Computed values

Crystal, System, Functional, Remark, Result
O-vacancy defect in a-In-Ga-Zn-O of metal composition In:Ga:Zn = 3:2:1 (atomic), 174-atom model no. 1, r²SCAN + transition-state theory, a learned potential made the glass; not checked against measurements, "log10 of the effective defect diffusivity in cm²/s at 100 °C, Fermi level at the conduction band minimum, including trapping at charge 0 -16.9; log10 of the effective defect diffusivity in cm²/s at 200 °C, Fermi level at the conduction band minimum, including trapping at charge 0 -13.6; log10 of the effective defect diffusivity in cm²/s at 300 °C, Fermi level at the conduction band minimum, including trapping at charge 0 -11.5; log10 of the effective defect diffusivity in cm²/s at 400 °C, Fermi level at the conduction band minimum, including trapping at charge 0 -10.0"
an isolated pair of neutral Te and Ta atoms, "lowest electronic state found, head-on collision, by centre-of-mass energy", scalar-relativistic ωB97M-V, not checked against measurements, distance of closest approach at 300 eV 0.996 Å; distance of closest approach at 1000 eV 0.744 Å; distance of closest approach at 3000 eV 0.549 Å
hydrogenated amorphous silicon carbon nitride (SiCN:H) with 21 at.% H (model composition Si46N32C26H28), "one CO molecule, TS at the diffusion bottleneck of one supercell, ring containing 9 Si, 4 C and 5 N, centred 1.4 Å from the nearest atom of the undistorted network, closest approach O···H 1.93 Å", r²SCAN+rVV10, "the glass is a bond-switching model; for the intact gas, which may also react with the glass", sum of the net Bader charges of the molecule's atoms -0.11 e; separation of the bonded atoms in the molecule 1.146 Å; maximum displacement d_max of any glass atom 0.84 Å; strain energy of the glass network 0.86 eV
"ZrO2, tetragonal, S.G. P42/nmc, 9.38% of cation sites occupied by Ce", "relaxed lattice parameters and positions (zero stress), one Zr29Ce3O64 SQS, no configurational averaging", r²SCAN+rVV10, -, mean q_B(Ce) 2.42 e; mean q_B(Zr) 2.70 e; mean q_B(O) -1.33 e